First-principles data

1. aqueous cleavage of the Si-N bond of Si(NH2)2-NH in the ring Si(NH2)2NH(SiH2NH) (a cluster model of silicon nitride) by F⁻, 3 additional explicit water molecules, 1 M etchant, associative mechanism: r2SCAN-D4/SMD//B3LYP-D4 (remark: this method missed its lab check; in ωB97M-V/SMD it lies below a neighboring minimum, so is no barrier from that side) Gibbs energy ΔG at 25 °C of transition state 3 (silicon–nitrogen bond cleavage accompanied by hydrogen transfer) referenced to infinitely separated reactants 6.0 kJ mol⁻¹
2. gaseous SnFI2, name: fluorodiiodotin: binary-encounter-Bethe (BEB) theory on Hartree-Fock orbitals with an ωB97M-V threshold (remark: not checked against measurements) total electron impact ionisation cross-section at 10 eV 0.145 Å², total electron impact ionisation cross-section at 12 eV 1.15 Å², total electron impact ionisation cross-section at 15 eV 3.70 Å², total electron impact ionisation cross-section at 20 eV 7.25 Å², total electron impact ionisation cross-section at 30 eV 11.4 Å², total electron impact ionisation cross-section at 50 eV 13.9 Å²
3. ilmenite-type SrHfO3, stress-free: HSE06 on r2SCAN+rVV10 geometries (remark: not checked against measurements; the ilmenite-type cell's phonons weren't tested) total energy referenced to the perovskite polymorph 347.3 meV per formula unit
4. 5-layer stack of MoS2 in AbA BcB CbC BcB CbC stacking, stacking notation starts at the bottom, capitals mark anions: DFT (LDA) (remark: not checked against measurements) lattice constant (fixed at the monolayer value) 3.120 Å, Δφ (electrostatic potential in vacuum, above minus below) -83.6 mV, perpendicular 2D polarization P_⊥ (positive from bottom to top) -0.740 pC/m
5. an extra Cu atom in amorphous Nb2O5, Fermi level at mid-gap: PBEsol on r2SCAN geometries (remark: not checked against measurements; a learned potential made the glass) q of the most stable charge state 2 e
6. gas-phase reaction Zr(OMe)4(NMe3) → Zr(OMe)4 + NMe3: PBE0-D3(BJ) Zr-N bond length to the leaving ligand in the reactant 2.508 Å, total WMBO to the leaving ligand 0.23, relaxed force constant of the dissociating bond 63 N/m, net Bader charge on the leaving group in the reactant 0.06 e, D_e (frozen fragment geometries) 109 kJ mol⁻¹
7. clean Cu(111) surface, inhibitor layer of octylphosphonic acid (bound by OctPO3H2 → PC8H18O3* + ½ H2), 1.48 nm² periodic slab model: RPBE//r2SCAN+rVV10 (remark: r2SCAN+rVV10 missed its lab check on layers' densities and losses) ΔE per molecule added, θ = 0 → 0.7 nm⁻² 0.80 eV, ΔE per molecule added, θ = 0.7 → 1.3 nm⁻² 0.66 eV, ΔE per molecule added, θ = 1.3 → 2 nm⁻² 0.93 eV, ΔE per molecule added, θ = 2 → 2.7 nm⁻² -0.08 eV, ΔE per molecule added, θ = 2.7 → 3.4 nm⁻² 0.53 eV, ΔE per molecule added, θ = 3.4 → 4 nm⁻² 1.24 eV
8. H at the Ir(111)/TiN(111) coincidence interface with N-terminated TiN, Γ = 1/1.02 atoms/nm², 16:13 interface supercell, twisted by 13.9°, TiN lattice strained 0.8% and 0.8%: RPBE (remark: not checked against measurements; an idealized interface, with no sites tried inside the TiN) lowest segregation energy, referenced to an interstitial site in bulk Ir (negative values favour segregation) -1.01 eV
9. an isolated pair of neutral Ag and Au atoms, lowest electronic state found: scalar-relativistic r2SCAN gap from the lowest to the next electron configuration found with the atoms 0.4 Å apart 0.05 eV, gap from the lowest to the next electron configuration found with the atoms 0.45 Å apart 0.14 eV, gap from the lowest to the next electron configuration found with the atoms 0.5 Å apart 0.12 eV, gap from the lowest to the next electron configuration found with the atoms 1 Å apart 0.04 eV, gap from the lowest to the next electron configuration found with the atoms 1.1 Å apart 0.04 eV, gap from the lowest to the next electron configuration found with the atoms 1.2 Å apart 0.18 eV
10. elementary step SiH₃Cl* → SiH₃* + Cl* at the Ni/Si-terminated (111) surface of NiSi: r2SCAN+rVV10//rev-vdW-DF2 (remark: not checked against measurements) reaction energy for separately adsorbed reactants and products -1.53 eV
11. α-cristobalite SiO₂(101) surface with 4.9 single silanol groups per nm², band of the O-H stretch of weakly hydrogen-bonded OH bonded to Si (3 modes per cell) at the reacting site before the step O-H* + Hf(OMe)4 → O-Hf(OMe)3* + MeOH, slab model with a cell area of 1.6 nm²: DFT (PBEsol) (remark: not checked against measurements) absolute IR intensity A per cell (E-field perpendicular to the surface) 43 km/mol
12. In-Ga-Zn oxide (amorphous, 1:3:6 metal atomic ratio), O atom (bonded to 1 Ga and 2 Zn; 2.95 Å from the defect) at interstitial H (charge -1; as H on metal; nearest metals Zn at 1.6 Å, Zn at 1.6 Å, In at 2.7 Å, Zn at 3.1 Å and Zn at 3.2 Å): HSE06 on r2SCAN geometries (remark: such values missed their lab check; a learned potential made the glass; usually not the lowest form at this charge; includes a lasting rearrangement of the glass) ¹⁷O quadrupolar coupling constant C_Q 5.46 MHz
13. vacancy on the Al sublattice at the Al/Zr-terminated (111) facet of L1_2-type Al₃Zr, without surface reconstruction: DFT (r2SCAN) (remark: not checked against measurements) Vineyard effective frequency 11 THz, saddle-point unstable-mode frequency (absolute value) 3.7 THz
14. gaseous PCl5, name: phosphorus pentachloride: ωB97M-V//ωB97X-D3(BJ) Cl 3p weight in the hole orbital created by vertical ionization 100 %, √⟨r²⟩ of the orbital emptied upon vertical ionization 2.3 Å
15. N on O's site in amorphous Ga-Zn oxide (Ga:Zn = 1:5), at an O site originally bonded to Ga at 1.80 Å, Ga at 1.82 Å, Zn at 1.96 Å: hybrid DFT (HSE06) (remark: a learned potential made the glass; not checked against measurements, and a related check on crystals missed; the RPA puts such levels lower in energy; one site in one model; includes a lasting rearrangement of the glass) (-1/+1) transition level below the conduction band 1.17 eV
16. a free-standing (011) film of 8 cation layers cut from monoclinic (P21/c) HfO2, with 1 × (O added as a peroxide) on each face per 37 Å² cell: one-shot HSE06 on r2SCAN+rVV10 orbitals and geometries (remark: not checked against measurements) surface energy (mean of both faces, relative to the crystal and free O2 at 0 K) 1.72 J/m2, ΔE vs. bulk m-phase (P21/c) and free O₂ at 0 K 498.8 meV per cation, adsorption energy per O atom as peroxide, relative to the bare film and O₂ (negative if favorable) 0.235 eV, ionisation potential shift relative to the clean slab (measured from the bulk valence band maximum, averaged over the two faces) 1.32 eV
17. In-Ga-Zn oxide (amorphous, 1:3:2 metal atomic ratio), O atom (bonded to 1 In, 1 Ga and 2 Zn at 1.89 to 2.15 Å), defect-free, melt-quenched sample 1: DFT (r2SCAN) (remark: such values missed their lab check; a learned potential made the glass) ¹⁷O quadrupolar coupling constant C_Q 2.23 MHz, EFG asymmetry parameter η 0.59
18. reaction Ta((CH3)3CN)(N(CH3)2)3* → Ta((CH3)3CN)(N(CH3)2)2* + N(CH3)2* on Si-terminated TaSi2(10-12): harmonic transition-state theory on RPBE//rev-vdW-DF2 log10 of the reverse rate constant in s⁻¹ at 300 °C, per site at unit coverages -2.3, log10 γ at 300 °C, γ = reaction probability per gas-surface collision -18.5
19. gaseous NbBr5, name: niobium pentabromide: ωB97M-V//ωB97X-D3(BJ) (remark: not checked against measurements; far from the other functionals) adiabatic electron affinity 3.62 eV, vertical electron detachment energy of the anion 3.74 eV
20. gas-phase reaction Mo(OMe)6 + NH3 → Mo(NH2)(OMe)5 + MeOH: CCSD(T)//PBE0-D3(BJ) (remark: not checked against measurements; the barrier from the reactants' complex may be much higher) enthalpy of activation at 298 K (one step, relative to separated reactants) 76.8 kJ mol⁻¹
21. amorphous In-Ga-Zn oxide (In:Ga:Zn = 3:1:2), In atom (bonded to 5 O; 3.40 Å from the defect) at interstitial H (charge -1; as H on metal; nearest metals Zn at 1.7 Å, Ga at 1.8 Å, In at 2.6 Å, Ga at 3.2 Å and Zn at 3.2 Å): DFT (r2SCAN) (remark: not checked against measurements; a learned potential made the glass; usually not the lowest form at this charge; without the cell's charged background, about 0.2 eV higher per unit of positive charge; with the core hole its sign may differ) initial-state indium 1s core-electron binding energy minus its mean value in the film without defects -0.15 eV, initial-state In 1s core-level shift (CLS) from the same atom's binding energy in the pristine structure -0.14 eV
22. the 180° domain wall on (31-40) in wurtzite MgSe, an IDB* with a kink every 3½ cells, whose step moves those kinks: LDA on r2SCAN+rVV10 geometries (remark: not checked against measurements) domain wall energy 90.9 mJ/m², domain-wall sideways-motion barrier per unit area (entire wall advancing one step) 44.5 mJ/m²
23. the reaction Ru(C2H5)Cp(CO)2* + O* → Ru(cyclo[CCHCHCHCH])(C2H5)(CO)2* + OH* on Ru(0001): rev-vdW-DF2 (remark: this method puts whole depositions too far uphill; a ligand is bound by another atom than usual) reaction energy for separately adsorbed reactants and products -0.89 eV
24. tetragonal Pd₅InAs in P4/mmm, r2SCAN-relaxed structure: DFT (PBEsol) resistivity–mean free path product for transport along a, constant-λ approximation 39.8 ×10⁻¹⁶ Ω m², resistivity–mean free path product for transport along c, constant-λ approximation 25.1 ×10⁻¹⁶ Ω m², resistivity times electron mean free path (same λ for all states, from the directional mean of the conductivity) 33.3 ×10⁻¹⁶ Ω m²
25. hexagonal Co in P6₃/mmc, free-standing (101̄0) slab, 1.06 nm thick,, 10 atomic layers thick, both Co surface layers 0.71 Å above the subsurface layer as cut, current in the [0001] direction at 300 K: DFT (PBEsol) (remark: not checked against measurements) ballistic conductance per unit width 14.2 G₀/nm, ballistic conductance normalised to cross-sectional area 1.03 ×10¹⁵ S/m², specific ballistic conductance (G/A) divided by its bulk value 0.746, electrical conductivity normalized to the bulk value for the same constant relaxation time 0.652, percentage of ballistic conductance carried by majority-spin electrons 38 %
26. a single Ru adatom on Nb(110): DFT (PBEsol) (remark: the same calculation in r2SCAN+rVV10 missed its lab check on barriers) lowest-barrier direction's hop activation energy 0.514 eV
27. the aqueous cleavage of the Si-H bond of Si(SiH3)(OH)2-H (a cluster model of silicon) by OH⁻, 3 further explicit waters, etchant at 1 mol/L, an alternative to the lowest path found, associative path: PBE0-D3(BJ)/SMD//B3LYP-D4 (remark: this method missed its lab check) effective activation Gibbs energy at 25 °C (maximum rise above the lowest preceding minimum, reactants included) 49.1 kJ mol⁻¹
28. sinoite (Si₂N₂O), diffusion of interstitial Sn, path: the lowest for long-range travel along one line, charge +2: hybrid DFT (HSE06) (remark: not checked against measurements) migration barrier 0.96 eV, migration volume (positive if pressure raises the barrier) 1.8 Å³, dE_m/dε for in-plane biaxial strain, (001) plane (ε > 0 in tension) -29 meV/%, strain sensitivity of the diffusion (migration) barrier, ∂E_m/∂ε, uniaxial stress along [100], tension positive 24 meV/%
29. SO2 adsorbed on bare Ir(111), coverage 0.98 per nm², intact: r2SCAN+rVV10 (remark: this method missed its lab check) E_ads (negative for stable adsorption) -2.07 eV
30. one Sn atom on a free-standing trigonal-prismatic (1H) WSe₂ monolayer missing two adjacent Se atoms from its upper face: rev-vdW-DF2 on r2SCAN+rVV10 geometries (remark: not checked against measurements) crossing barrier from the upper face to the lower face, with the landed adatom as initial state 5.00 eV, out-of-plane diffusion barrier across the sheet from the bottom side, from the landing site 2.87 eV
31. fourth transition state in the aqueous cleavage of the Si-O bond of Si(OH)3-OAs(OH)2 (a cluster model of arsenic-doped oxide) by HF with H3O⁺, 3 further explicit waters, etchant at 1 mol/L, its parts already together, associative path; at this point: Si-O breaks: B3LYP-D4/C-PCM length of the Si–O bond to the leaving group 2.354 Å, magnitude of the imaginary wavenumber 73 cm⁻¹
32. HF adsorbed on fluorinated bixbyite In₂O₃(111) with 3.4 bridging F per nm², 0.56 intact molecules per nm²: rev-vdW-DF2//r2SCAN+rVV10 (remark: not checked against measurements; partly dissociated, with a bond stretched by over 18%; at best metastable, as a reacted form is lower in r2SCAN+rVV10; a bond of the surface opens) E_ads (negative for stable adsorption) -0.93 eV